DFT results

Formula  Space group  Case  expt.  Functional  Remark  Result
triclinic InSb2Se  #2  -  -  r2SCAN meta-GGA  -  volume per atom 34.7 Å³ per atom
TiAu3  P4/mmm  -  -  PET-OMat-S (machine-learned potential)  -  formation energy -0.29 eV per atom
o-HfO2  #29  under biaxial strain of -1% in the (100) plane  -  PET-OMAD-S (machine-learned potential)  -  energy relative to the unstrained structure 2.774 meV atom⁻¹; average in-plane stress (tensile positive) -4.044 GPa
tetragonal Nb5In  #123  under biaxial strain of +3.6% in the (001) plane  -  optB88-vdW  -  min. optical phonon freq. at Γ (imag. as negative) 83.16 cm-1
Ruddlesden-Popper Ba2SnO4  -  under uniaxial strain of +1% in the [001] direction  -  HSE06 hybrid DFT  -  theoretical lowest direct bandgap 4.720 eV; energy relative to the unstrained structure 0.709 meV atom⁻¹; uniaxial tensile stress (negative in compression) 1.480 GPa
orthorhombic RuAu3  #65  -  -  HSE06 hybrid DFT  -  volume per atom 16.4 Å³ per atom
cubic SrCaAuSb  #216  -  -  HSE06 hybrid DFT  -  volume per atom 28.7 Å³ per atom
tetragonal WPtNi  #107  -  -  DFT (PBEsol)  -  C13 214.0 GPa; C33 376.9 GPa; C44 160.7 GPa; free-carrier plasma energy averaged over all directions 5.722 eV; basal-plane Drude plasma energy ħω_p 6.233 eV; c-axis unscreened plasma energy 4.530 eV
cubic Ca3SbBr3  #221  -  -  DFT-LDA  doubtful: it includes the strain energy of another functional's geometry  formation energy -1.91 eV per atom
trigonal TiZnB  #164  -  -  DFT-LDA  doubtful: it includes the strain energy of another functional's geometry  formation energy -0.58 eV per atom
rhombohedral Ba2CuO2F  #166  -  -  r2SCAN+rVV10  -  volume per atom 21.0 Å³ per atom
cubic GeSe  -  -  a = 5.73 Å (high-temperature cubic B1); GeSe (orthorhombic, Pnma): density 5.56 g/cm³  DFT (PBEsol)  -  calculated density 5.845 g cm⁻³; mean nearest-neighbor separation 2.782 angstrom; a-axis length 5.564 angstrom; Se-site bond length averaged over the 3 nearest neighbours 2.782 angstrom
monoclinic BiAlO3  #8  -  -  SevenNet-0 (machine-learned potential)  -  volume per atom 12.4 Å³ per atom
trigonal CaBeSbH  #156  -  -  DFT (PBEsol)  -  volume per atom 16.7 Å³ per atom
monoclinic CsI2  #12  under biaxial strain of +1% in the (100) plane  -  r2SCAN meta-GGA  -  a-axis length 7.382 angstrom; length of lattice vector b 7.448 angstrom; c 12.96 angstrom; calculated density 3.786 g cm⁻³; mean nearest-neighbor separation 3.343 angstrom; smallest first-neighbour distance of cesium 3.848 angstrom
tetragonal AlAs  #136  under uniaxial strain of -2.4% in the [110] direction  unstrained AlAs (F-43m): thermal conductivity 0.8 W/(cm K) (300 K); unstrained AlAs (sphalerite, F-43m): thermal conductivity 84 W/(m K) (300 K); unstrained AlAs (zincblende, F-43m): thermal conductivity 0.8 W/(cm K), or 80 W/(m K)  r2SCAN meta-GGA  -  min. optical phonon freq. at Γ (imag. as negative) 18.16 cm-1; mean phonon thermal conductivity κph at a temperature of 300 K 31.99 W m-1 K-1; lattice contribution to the thermal conductivity normal to the c axis at 300 K 26.90 W m-1 K-1; c-axis phonon thermal conductivity κph at T = 300 K 42.18 W m-1 K-1; average lattice thermal conductivity of the isotopically pure crystal at 300 K 31.99 W m-1 K-1
tetragonal SnSSe  #109  under uniaxial strain of +0.5% in the [110] direction  -  r2SCAN meta-GGA  -  energy relative to the unstrained structure 0.094 meV atom⁻¹; uniaxial tensile stress (negative in compression) 0.239 GPa
tetragonal Na2AgAsSe4  #82  -  -  BEEF-vdW  -  reciprocal of the direction-averaged inverse hole effective mass 1.643 mₑ
tetragonal Fe2Ni3Ag  #123  -  -  DFT (PBEsol)  -  C13 156.8 GPa; C33 253.7 GPa; C44 102.8 GPa; largest on-site spin moment 2.619 μB; Poisson's ratio νH in the Hill approximation 0.324; isotropic aggregate VP 5.600 km/s
orthorhombic Zr3PdAu5Al3  #44  -  -  DFT-LDA  -  near-Fermi-level density of states (DOS, window half-width ≈ 0.4 eV) 0.317 states/eV per atom
tetragonal Hf2GeN4  #122  -  -  DFT (PBEsol)  -  effective mass of electrons 0.49 mₑ
Mg4PdAl  I422  -  -  r2SCAN meta-GGA  -  a-axis length 6.725 angstrom; c 5.185 angstrom; calculated density 3.266 g cm⁻³; mean nearest-neighbor separation 2.754 angstrom
orthorhombic Al3NPAs  #44  under uniaxial strain of +0.5% in the [010] direction  -  WC  -  theoretical E_gap 0.43 eV
Hg3ZnS2Te2  Pmm2  -2.4% biaxial strain in the (001) plane  -  PET-OMat-S+D3(BJ) (machine-learned potential)  without LO-TO splitting  highest Γ-point phonon frequency 262 cm-1
orthorhombic RhTe5  #65  under 1.5 GPa  -  HSE06 hybrid DFT  -  near-Fermi-level density of states (DOS, window half-width ≈ 0.2 eV) 0.440 states/eV per atom
rhombohedral Co2PdSn4  #166  under biaxial strain of +2.25% in the (0001) plane  -  MGGAC  -  near-Fermi-level density of states (DOS, window half-width ≈ 0.2 eV) 0.623 states/eV per atom
trigonal SrZnCdF6  #149  +2% biaxial strain parallel to (0001), zero out-of-plane strain  -  r2SCAN meta-GGA  -  mean nearest-neighbor separation 2.127 angstrom; smallest first-neighbour distance of fluorine 2.059 angstrom; maximum first-shell bond length around fluorine 2.484 angstrom
orthorhombic Au4AgSn3  #25  under uniaxial strain of -2% in the [001] direction  -  r2SCAN meta-GGA  -  a-axis length 4.370 angstrom; length of lattice vector b 5.686 angstrom; c 7.131 angstrom; calculated density 11.73 g cm⁻³; mean nearest-neighbor separation 2.816 angstrom; smallest first-neighbour distance of silver 2.822 angstrom
WC-type NbN  #187  [11-20]–[1-100] shear strain: +3%  unstrained NbN (phase not stated): resistivity 58 μΩ cm  DFT (PBEsol)  doubtful  ρ(300 K) 27.3 μΩ-cm
orthorhombic La6Al3Zn2Cd  #65  -  -  r2SCAN meta-GGA  -  calculated density 5.762 g cm⁻³; mean nearest-neighbor separation 3.278 angstrom; a-axis length 5.323 angstrom; length of lattice vector b 15.98 angstrom; c 7.845 angstrom; mean separation ⟨d⟩ between cadmium and its 14 closest neighbors 3.539 angstrom
rhombohedral Ga3AlBSb5  #160  -  -  r2SCAN+SOC  -  near-Fermi-level density of states (DOS, window half-width ≈ 0.2 eV) 0.020 states/eV per atom
tetragonal BeZnCd2S4  #111  -  -  r2SCAN meta-GGA  -  reciprocal of the direction-averaged inverse hole effective mass 0.478 mₑ; highest Γ-point phonon frequency of the simulation cell 463.3 cm-1